[r2SCAN] CaBi(AsO4)2 (I-4): energy of formation = -1.69 eV/atom
[r2SCAN] lanthanum nickel osmium silicide (La2Ni3OsSi4) (P-4m2, no. 115): mean Bader charge (La) = 1.53 e, mean Bader charge (Ni) = -0.62 e, mean Bader charge (Os) = -1.62 e, mean Bader charge (Si) = 0.11 e
[r2SCAN+U] KUBr5 (C2/c): net moment = 0.00 μB/atom
[r2SCAN+U] CsCaUI6 (P-31c): magnetisation = 0.072 T
[r2SCAN+rVV10] lanthanum carbide (LaC) (C2/m, no. 12): resistivity times mean free path along worst axis = 32.2 ×10⁻¹⁶ Ω m²
[r2SCAN+rVV10] 1T-TiSe2: shear modulus = 25.1 GPa, Young's modulus = 61.2 GPa, Poisson ratio = 0.22, density = 5.17 g/cm³, hydrostatic bulk modulus = 30.8 GPa, universal anisotropy index = 2.6; vs experimental value: density = 5.26 g/cm³ (hexagonal)
[r2SCAN+rVV10] strontium zinc antimonide (SrZn3Sb3) (R-3, no. 148): mean Bader basin volume (Sr) = 20.7 Å³, mean Bader basin volume (Zn) = 17.4 Å³, mean Bader basin volume (Sb) = 39.7 Å³
[r2SCAN] Ta-Mo-Sn compound Ta6Mo5Sn (Immm, no. 71): permittivity at 633 nm (ε1) = 1.9, permittivity at 633 nm (ε2) = 29
[r2SCAN] SbAs2P (P4mm, no. 99): absorption of a small sphere in water (400 to 700 nm) = 6.8 μm²/μm³, absorption of a small sphere in water (700 to 1350 nm) = 1.5 μm²/μm³
[r2SCAN] Eu-Zn compound EuZn (Pm-3m, no. 221): plasma frequency = 3.87 eV, rms Fermi velocity = 4.59 ×10⁵ m/s, resistivity times mean free path = 16.0 ×10⁻¹⁶ Ω m²
[r2SCAN+rVV10 shifted to the HSE06 gap] Li4Cs2SbAs (Pmm2, no. 25): theoretical onset above band gap = 0.69 eV, onset of direct absorption at 10 per μm = 2.40 eV, direct absorption at 589 nm = 2.5 per μm, efficiency of an ideal solar cell 0.5 μm thick by direct absorption = 16.9 %
[r2SCAN] LaNi2Ge (Pmma): resistivity times mean free path along worst axis = 18.2 ×10⁻¹⁶ Ω m²